Calculated properties

Calculations on Pb at the In position in thortveitite-type In2Ge2O7 [No. 12] (1 out of 6) with PBE yield a net spin magnetization integrated over the cell of 0.926 Bohr magnetons and a largest on-site spin moment of 0.217 Bohr magnetons. Calculations on a neutral Y-on-Nb antisite (6-fold site) in YScNb2O8 [P2] (24-atom cell) with PBEsol yield a net spin magnetization integrated over the cell of 2 Bohr magnetons and a largest on-site spin moment of 0.250 Bohr magnetons. Calculations on neutral interstitial F in rutile MgF2 (simulation box of 24 atoms) with r²SCAN yield a net spin magnetization integrated over the cell of 1 Bohr magnetons and a largest on-site spin moment of 0.454 Bohr magnetons. Calculations on H substituting for O (site 4 of 5) in SiO2 [C2] (1 in 16) with PBE+D3(BJ) yield a net spin magnetization integrated over the cell of 1 Bohr magnetons and a largest on-site spin moment of 0.072 Bohr magnetons. Calculations on Sb substituting for Hf in HfGeO4 [C2/c] (1 in 4) with B3LYP (remark: doubtful) yield a net spin magnetization integrated over the cell of 0.500 Bohr magnetons and a largest on-site spin moment of 0.145 Bohr magnetons. Calculations on Ag at the Ni position in NiPtHf2Ge2 [No. 115] (1 out of 4) with PBEsol (remark: doubtful) yield a net spin magnetization integrated over the cell of 0.018 Bohr magnetons and a largest on-site spin moment of 0.002 Bohr magnetons. Calculations on a neutral Ga-on-Se antisite defect in a sheet of ordered GaTe0.5Se0.5 (simulation box of 36 atoms) with PBE yield a net spin magnetization integrated over the cell of 1 Bohr magnetons and a largest on-site spin moment of 0.105 Bohr magnetons. Calculations on a neutral Si vacancy (site 1 of 2) in ordered Ge0.25Si0.75O2 [No. 10] (simulation box of 48 atoms) with PBE (remark: doubtful: the moment doesn't fit the electron count, so bands are partly filled on this k-mesh) yield a net spin magnetization integrated over the cell of 3.023 Bohr magnetons and a largest on-site spin moment of 0.368 Bohr magnetons. With PBE, we obtain for a neutral S vacancy in Tl3NbS2Se2 [Fmm2] (32-atom cell) a net spin magnetization integrated over the cell of 2 Bohr magnetons and a largest on-site spin moment of 0.995 Bohr magnetons. With PBE, we obtain for N at the C position (site 3 of 5) in ordered Sn0.2Si0.8C [No. 160] (N doping level: 20%) (remark: doubtful) a net spin magnetization integrated over the cell of 0.230 Bohr magnetons and a largest on-site spin moment of 0.046 Bohr magnetons. Calculations on P at the O position in AlOCl [No. 59] (1 out of 8) with LDA yield a net spin magnetization integrated over the cell of 1 Bohr magnetons and a largest on-site spin moment of 0.562 Bohr magnetons. With r2SCAN+rVV10, we obtain for a neutral Al vacancy in alpha-AlF3 [R-3c] (32-atom cell) a net spin magnetization integrated over the cell of 3 Bohr magnetons and a largest on-site spin moment of 0.415 Bohr magnetons. Calculations on a neutral Al vacancy (site 3 of 4) in InGaAl4N6 [P3m1] (36-atom cell) with PBE (remark: doubtful: the moment doesn't fit the electron count, so bands are partly filled on this k-mesh) yield a net spin magnetization integrated over the cell of 1.894 Bohr magnetons and a largest on-site spin moment of 0.432 Bohr magnetons. With revPBE, we obtain for N substituting for O (next to 3 Mg and 1 Zn) in MgZnO2 [P3m1] (under +0.8% of biaxial strain in the (0001) plane, 16.7% N) a net spin magnetization integrated over the cell of 1 Bohr magnetons and a largest on-site spin moment of 0.430 Bohr magnetons. Calculations on a neutral Li vacancy (2-fold site) in LiH2OBr [No. 63] (simulation box of 40 atoms) with PBE (remark: doubtful: the moment doesn't fit the electron count, so bands are partly filled on this k-mesh) yield a net spin magnetization integrated over the cell of 0.893 Bohr magnetons and a largest on-site spin moment of 0.133 Bohr magnetons. With PBEsol, we obtain for a neutral Al-on-P antisite defect (site 2 of 2) in ordered AlP0.4As0.6 [No. 160] (simulation box of 70 atoms) a net spin magnetization integrated over the cell of 2 Bohr magnetons and a largest on-site spin moment of 0.152 Bohr magnetons. Calculations on As at the Si position (site 5 of 9) in ordered Ge0.25Si0.75 [No. 156] (1 out of 27) with PBE (remark: doubtful) yield a net spin magnetization integrated over the cell of 0.111 Bohr magnetons and a largest on-site spin moment of 0.007 Bohr magnetons. With SCAN, we obtain for Cl at the O position in ZrO2 [No. 137] (1 out of 16) a net spin magnetization integrated over the cell of 1 Bohr magnetons and a largest on-site spin moment of 0.342 Bohr magnetons. Calculations on a neutral Zn vacancy (site 1 of 3) in Zn3TeO6 [No. 146] (simulation box of 40 atoms) with PBEsol yield a net spin magnetization integrated over the cell of 2 Bohr magnetons and a largest on-site spin moment of 0.169 Bohr magnetons. Calculations on a neutral Zn vacancy in ZnSiO3 [No. 12] (simulation box of 30 atoms) with r2SCAN+rVV10 (remark: doubtful) yield a net spin magnetization integrated over the cell of 2 Bohr magnetons. Calculations on a neutral Mo vacancy in ordered W0.5Mo0.5S2 [No. 187] (simulation box of 24 atoms) with vdW-DF2 (remark: doubtful: the moment doesn't fit the electron count, so bands are partly filled on this k-mesh) yield a net spin magnetization integrated over the cell of 1.842 Bohr magnetons and a largest on-site spin moment of 0.261 Bohr magnetons. With r2SCAN+rVV10, we obtain for a neutral Be vacancy in BeO [P42/mnm] (32-atom cell) a net spin magnetization integrated over the cell of 2 Bohr magnetons and a largest on-site spin moment of 0.403 Bohr magnetons. With LAK, we obtain for Se at the Cl position in RbCl [No. 166] (doped at 1 in 16, biaxially strained by +1% in the (111) plane) a net spin magnetization integrated over the cell of 1 Bohr magnetons and a largest on-site spin moment of 0.529 Bohr magnetons. With AM05, we obtain for O at the N position in 3C-AlN (1 out of 27) (remark: doubtful) a net spin magnetization integrated over the cell of 0.318 Bohr magnetons and a largest on-site spin moment of 0.002 Bohr magnetons.